* AlGa2Ge (P4/mmm): PET-OMAD-S (machine-learned potential) elastic constant C11 81.80 GPa, elastic constant C12 62.68 GPa, elastic constant C13 50.63 GPa, elastic constant C33 75.44 GPa, elastic constant C44 -1.13 GPa
* Cd2NH (R-3m): PET-OMAD-S (machine-learned potential) elastic constant C11 136.9 GPa, elastic constant C12 85.23 GPa, elastic constant C13 45.80 GPa, elastic constant C33 103.3 GPa, elastic constant C44 6.46 GPa
* GeTl2Se2O8 (R-3m): SevenNet-l3i5 (machine-learned potential) elastic constant C11 36.26 GPa, elastic constant C12 43.44 GPa, elastic constant C13 9.24 GPa, elastic constant C33 21.60 GPa, elastic constant C44 -8.25 GPa
* BaAu2Te2 (I4/mmm): PET-OMat-S+D3(BJ) (machine-learned potential) (remark: doubtful: the cell is unstable against strain in DFT) elastic constant C11 71.17 GPa, elastic constant C12 43.50 GPa, elastic constant C13 39.24 GPa, elastic constant C33 70.89 GPa, elastic constant C44 -30.76 GPa
* calcium zirconium trioxide (CaZrO3) (R-3c): MACE-MPA-0 (machine-learned potential) elastic constant C11 261.3 GPa, elastic constant C12 153.3 GPa, elastic constant C13 91.60 GPa, elastic constant C33 205.7 GPa, elastic constant C44 -0.33 GPa
* Sr2TlTaO6 (Fm-3m): GGA-PBEsol elastic constant C11 256.5 GPa, elastic constant C12 94.33 GPa, elastic constant C44 11.97 GPa
* SrCu2Se2 (P-3m1): SevenNet-0 (machine-learned potential) (remark: doubtful: the cell is unstable against strain in DFT) elastic constant C11 80.26 GPa, elastic constant C12 40.77 GPa, elastic constant C13 40.51 GPa, elastic constant C33 100.0 GPa, elastic constant C44 -20.68 GPa
* NaIrF6 (R-3m): SevenNet-0 (machine-learned potential) (remark: doubtful: the cell is unstable against strain in DFT) elastic constant C11 -14.55 GPa, elastic constant C12 61.92 GPa, elastic constant C13 20.67 GPa, elastic constant C33 44.28 GPa, elastic constant C44 -2.27 GPa
* ZrTiTa2Si2 (P4mm): GGA-PBEsol (remark: doubtful: the cell is unstable against strain in DFT) elastic constant C11 196.5 GPa, elastic constant C12 214.7 GPa, elastic constant C13 82.83 GPa, elastic constant C33 351.7 GPa, elastic constant C44 79.79 GPa
* Na2GaF5 (P4/mmm): GGA-PBEsol (remark: doubtful: the cell is unstable against strain in DFT) elastic constant C11 52.89 GPa, elastic constant C12 4.99 GPa, elastic constant C13 8.20 GPa, elastic constant C33 139.4 GPa, elastic constant C44 -20.04 GPa
* NaH3N3C3O3Cl (R3m): MACE-MPA-0 (machine-learned potential) elastic constant C11 35.74 GPa, elastic constant C12 38.56 GPa, elastic constant C13 12.59 GPa, elastic constant C33 27.69 GPa, elastic constant C44 1.00 GPa
* CaZn2Sn (Fm-3m): PET-MAD-S 1.6 (machine-learned potential) elastic constant C11 58.12 GPa, elastic constant C12 43.88 GPa, elastic constant C13 39.91 GPa, elastic constant C33 63.42 GPa, elastic constant C44 3.71 GPa